Computed values

- CrLi$_{2}$O$_{3}$ (C2/m, No. 12): r2SCAN+U magnetic moment 0.00 μB per atom
- ErNbRu$_{2}$ (Fm-3m, No. 225): r2SCAN bulk modulus 189 GPa